First-principles data

Within PW6B95-D3(BJ)//ωB97X-D3(BJ), the gas-phase ligand exchange ZrF4 + Si2H6 → ZrHF3 + SiH3SiH2F (remark: not checked against measurements; the saddle lies below the separated products) is found to have a ΔH‡ (298 K, singlet path, vs. separated reactants) of 84.8 kJ/mol.
the gas-phase dissociative electron attachment e⁻ + Mo(iPrCp)H2 → Mo(iPrCp)H + H⁻ was studied in r2SCAN-D4//ωB97X-D3(BJ) (remark: not checked against measurements; a ground state's spin is unsure), where its thermodynamic threshold energy at 0 K equals 2.15 eV.
Within HSE06 hybrid DFT, a Cr-on-Ga substitution (Cr$_\text{Ga}$) in rhombohedral ZnInGaO$_4$ (IGZO) (R3m) (remark: less sure for a partly filled d or f shell; the host's gap may be too narrow; this method missed its lab check) is found to have a (+1/0) defect level above the top of the valence band of 1.59 eV and a (+1/0) defect level below the bottom of the conduction band of 1.44 eV.
Within ωB97M-V//ωB97X-D3(BJ), RuHF⁺ → RuH⁺ + F (gas phase) (remark: not checked against measurements; a ground state's spin is unsure) is found to have a D(0 K) of 3.70 eV.
Ca-doped wurtzite ZnO with Ca on 4.17% of cation sites (cell and ions relaxed to zero stress, single Zn$_{46}$Ca$_2$O$_{48}$ SQS cell) was studied in DFT (PBEsol) (remark: not checked against measurements), where its basal-plane static dielectric constant at fixed strain equals 9.76 and its low-frequency dielectric constant for E ∥ c, clamped cell equals 10.70.
Within r2SCAN+rVV10, Ir_Pd substitutional impurity in unsupported 2D penta-PdS$_2$ (remark: such values missed their lab check) is found to have a (+1/0) defect level above the top of the valence band of -0.34 eV, a (+1/0) defect level below the bottom of the conduction band of 1.77 eV, a (+1/0) charge transition level relative to the vacuum level of -6.09 eV, a (0/-1) defect level above the top of the valence band of 1.14 eV, a (0/-1) defect level below the bottom of the conduction band of 0.29 eV and a (0/-1) charge transition level relative to the vacuum level of -4.61 eV.
heavily Al-doped 4H-SiC (P6_3mc) with 6.25% substitution on the Si sublattice (3.0×10²¹ cm⁻³) (periodically repeated neutral dopants, h site coordinated by 4 C, r2SCAN lattice constants of the pristine host, site symmetry 3m, no SOC) was studied in LAK on r2SCAN geometries (remark: the same calculation in HSE06 missed its lab check; another form is close in energy, and other methods may prefer it), where its computed energy gap change due to doping, between the band edges of host character equals -0.094 eV.
a free-standing (011) slab of polar orthorhombic (Pca21) ZrO$_2$ with 8 cation layers (polar axis: c, in-plane lattice: relaxed, areas: as cut, surfaces: bare, face labels: by as-cut polarization) was studied in HSE06 on r2SCAN+rVV10 geometries (remark: not checked against measurements; the film left that phase as it relaxed, and what it became depends on the search), where its surface excess energy per unit area relative to the parent crystal, averaged over both sides equals 0.855 J m⁻², its relative energy ΔE referenced to monoclinic P21/c bulk equals 314.9 meV per cation and its difference in vacuum energy level, positively poled face minus negatively poled face equals 0.00 eV.
Within r2SCAN meta-GGA, an O atom (bonded to 4 Zn; 2.38 Å from the defect) at interstitial H (charge -1; as H on metal; nearest metals Zn at 1.6 Å, Zn at 1.7 Å, Zn at 2.7 Å, Zn at 2.7 Å and Zn at 2.8 Å) in amorphous InZnO_x (In/Zn = 1/5) (remark: such values missed their lab check; a learned potential made the glass; usually not the lowest form at this charge) is found to have a ¹⁷O quadrupolar coupling constant C_Q of -1.72 MHz and an asymmetry parameter of the nuclear quadrupole interaction of 0.38.
A surface O atom (bonded to 2 H and Hf; donating an H bond to F; 0.4 Å above the adsorbate-free surface's top heavy atom) beside intact adsorbed WF6 on a-HfO$_2$ (6.7 OH/nm²) (coverage = 0.84/nm2) was studied in HSE06 ΔSCF on r2SCAN+rVV10 geometries (remark: its lab check passed, but had no case like this; one small patch, and a learned potential made the glass; partly dissociated, with a bond stretched by over 18%; a bond of the surface opens), where its BE(O 1s) relative to E$_{vac}$ of the surface prior to adsorption (single-line experimental calibration) equals 538.92 eV and its O 1s CLS relative to the substrate component equals 4.57 eV.
Within HSE06 (partly with r2SCAN force constants) + T-matrix and Boltzmann transport, Sn on C's site in 4H-SiC (P63mc) (4H polytype, hexagonal (h) C site, neutral, 1e20 defects/cm³) (remark: the same calculation in r2SCAN missed its lab check; from a small supercell, whose images affect the defect strongly) is found to have an average rate of phonon scattering by defects at 2 THz from bond-stiffness changes alone of 0.14 ns⁻¹, an average rate of phonon scattering by defects at 3 THz from bond-stiffness changes alone of 0.72 ns⁻¹, an average rate of phonon scattering by defects at 4 THz from bond-stiffness changes alone of 2.5 ns⁻¹, an average rate of phonon scattering by defects at 6 THz from bond-stiffness changes alone of 23 ns⁻¹, an average rate of phonon scattering by defects at 8 THz from bond-stiffness changes alone of 200 ns⁻¹ and an average rate of phonon scattering by defects at 12 THz from bond-stiffness changes alone of 100 ns⁻¹.
Within PBEsol on HSE06+D3(BJ) geometries, the model's 32 Se atoms bonded to three W in the monolayer WSe2 in a stack of amorphous Al$_2$O$_3$/monolayer WSe$_2$ stack (remark: atoms' shifts narrowly missed their lab check; one small model of the interface) is found to have a mean initial-state Se 3d binding-energy shift (relative to the mean line inside the monolayer WSe2) of 0.00 eV, a lowest initial-state Se 3d binding-energy shift (relative to the mean line inside the monolayer WSe2) of -0.06 eV and a highest initial-state Se 3d binding-energy shift (relative to the mean line inside the monolayer WSe2) of 0.15 eV.
gas-phase negative ion formation via e⁻ + Si$_2$H$_4$ → Si$_2$H$_3$ + H⁻ (parent molecule: disilene) was studied in CCSD(T)//ωB97X-D3(BJ) (remark: not checked against measurements), where its thermodynamic threshold energy at 0 K equals 2.72 eV.
The etch step (*O)3Si(NH2) + HCl(g) → (*O)3SiCl + NH3(g) (HCl replacing NH2) on low-cristobalite SiO$_2$(101) carrying 4.9 single silanol (≡Si–OH) sites per nm² (1.63 nm² slab model) was studied in HSE06-D3(BJ)//r2SCAN+rVV10 with a ωB97M-V cluster correction (remark: r2SCAN+rVV10 missed its lab check on barriers; a higher saddle may lie on the way; the saddle covers only a later part of the step; the saddle covers only part of the step), where its E$_a$,rev (from adsorbed products) equals 0.32 eV.
B1 columbium carbide was studied in r2SCAN + spin-orbit coupling + Boltzmann transport (remark: the same calculation in r2SCAN missed its lab check; the mean free path is too short for Boltzmann transport to be reliable), where its electron-phonon resistivity ρ$_e$-ph at T = 295 K equals 24.7 micro-ohm cm, its electron-phonon resistivity ρ$_e$-ph at T = 373 K equals 32.2 micro-ohm cm and its electron-phonon resistivity ρ$_e$-ph at T = 673 K equals 59.2 micro-ohm cm.
decomposition of adsorbed Ni(C$_2$H$_5$)Cl to adsorbed NiCl and adsorbed C$_2$H$_5$ on the Ni(111) surface was studied in RPBE//rev-vdW-DF2 (remark: this method puts whole depositions too far uphill), where its reaction energy at infinite separation of the adsorbed species equals 0.42 eV.
Disorder due to antisite defects in tetragonal Al$_3$Hf (I4/mmm) (D0_22 structure, long-range order parameter S = 0.75 (1 = ordered, 0 = random), static lattice, orientationally averaged) was studied in r2SCAN + Kubo-Greenwood on PBEsol geometries (remark: not checked against measurements; spin-orbit coupling, which is left out, would probably raise it), where its electrical resistivity in the T → 0 limit equals 130 micro-ohm cm.
the gas-phase dissociative electron attachment e⁻ + B(OEt)2 → B(OEt)⁻ (as loosely held pieces) + OEt was studied in CCSD(T)//ωB97X-D3(BJ) (remark: not checked against measurements; a structure keeps a stray imaginary mode), where its thermodynamic threshold energy at 0 K equals 2.71 eV.
cubic ScNi (Pm$\bar{3}$m) (monocrystalline with (001) top facet, current flow along [100], zero surface specularity) was studied in r2SCAN + a Boltzmann size-effect model (remark: not checked against measurements; its bulk resistivity comes from a calculation that missed its lab check), where its resistivity of a 5 nm wide square wire at 295 K equals 16.2 micro-ohm cm, its resistivity of a 10 nm wide square wire at 295 K equals 12.4 micro-ohm cm and its resistivity of a 20 nm wide square wire at 295 K equals 10.3 micro-ohm cm.
Within rev-vdW-DF2, the reaction Zr(CH2)* → Zr* + CH2* on Si-terminated ZrSi2(021) (axes c < a < b) (remark: this method puts whole depositions too far uphill) is found to have a reaction energy at infinite separation of the adsorbed species of -0.04 eV.
a 3 ML film of WS$_2$ with layer sequence (AbA)(BcB)(CaC) (site order: bottom to top, uppercase = anion) was studied in rev-vdW-DF2 with spin-orbit coupling (remark: not checked against measurements), where its average electrostatic potential at the atoms of layer 2 relative to those of layer 1 (layers numbered from the bottom) equals -51.9 mV and its average electrostatic potential at the atoms of layer 3 relative to those of layer 2 (layers numbered from the bottom) equals -68.4 mV.
one CO molecule on a substrate-free single-layer h-BN nanosheet with a triangular N-centered tetravacancy lined by 6 O atoms in place of the original rim atoms was studied in RPBE-D3(0) on r2SCAN+rVV10 geometries (remark: r2SCAN+rVV10 missed its lab check on the few such cases measured), where its E(physisorbed system) − E(clean surface) − E(free adsorbate) equals -0.150 eV.
Within rev-vdW-DF2, Al(CH$_3$)$_2$Cl on nitrogen-covered, Al-terminated θ-CuAl$_2$(001) (N coverage 10.9 nm⁻²) (lateral cell area: 1.46 nm²) (remark: this method missed its lab check on clean surfaces; the surface itself rearranges; may include a further rebuilding of the surface) is found to have an adsorption energy E$_{ads}$ (negative = bound) of -2.19 eV.
Within B3LYP-D4/C-PCM with no outer waters, [Al(HSO$_4$)(H$_2$O)$_5$]²⁺ dissolved in water (octahedral, singlet, ligand bound by 1 sulfuryl O, protonated at sulfuryl O; ligand, in any protonation state: sulfate) is found to have a highest normal-mode frequency (harmonic) of 3798 cm^-1.